Tl2DyScS4 (P2/m, No. 10) by DFT-r2SCAN => V/N 24.7 Å^3/atom
Cs6Au2Br3Cl (C2/m, No. 12) by r2SCAN+rVV10 => electron density-of-states effective mass 0.63 m_e, 300 K effective density of conduction-band states NC 1.2e+19 cm⁻³, energy separation to the next conduction band 0.08 eV, hole effective mass mh* 7.1 m_e, hole density-of-states effective mass 9.5 m_e, valence-band effective DOS at 300 K 7.3e+20 cm⁻³
KCa2AcTe4 (P2/m, No. 10) by r2SCAN+rVV10 shifted to the HSE06 gap => computed blueshift of the absorption onset from the bandgap 1.04 eV, optical absorption edge at 10 μm⁻¹ (direct transitions only) 3.00 eV, optical absorption coefficient for vertical transitions at a wavelength of 589 nm 0.017 per μm, ideal PCE at 0.5 μm absorber thickness (direct transitions only) 5.8 %
calcium pyrotantalate (Cmcm, No. 63) by DFT-r2SCAN => hole effective mass along [001] 1.2 m_e, mh* (∥ b) 15 m_e
NaBa4CuO4(CO3)2 (I-42m) by DFT-r2SCAN => Ba NQCC (absolute value) 23.0 MHz, position of the highest-frequency peak in the barium NQR spectrum 12.4 MHz, Vzz(Cu) -8.76 ×10²¹ V/m², Cu quadrupolar asymmetry parameter ηQ 0.00, Cu NQCC (absolute value) 46.6 MHz, position of the highest-frequency peak in the copper NQR spectrum 23.3 MHz
Y4SiSeS2 (P2/m, No. 10) by DFT-r2SCAN => imaginary part of the interband dielectric function at 0.5 eV 14, imaginary part of the interband dielectric function at 0.75 eV 9.9, imaginary part of the interband dielectric function at 1 eV 5.4, imaginary part of the interband dielectric function at 1.25 eV 4.1, imaginary part of the interband dielectric function at 1.5 eV 3.9, imaginary part of the interband dielectric function at 2 eV 6.1
Ca3CoIrO6 (C2/c) by r2SCAN+U => incompressibility 128 GPa
SrRu2Zn2B (P4/mmm, No. 123) by DFT-r2SCAN => magnetic polarization J 0.067 T, spin polarization at EF -33 %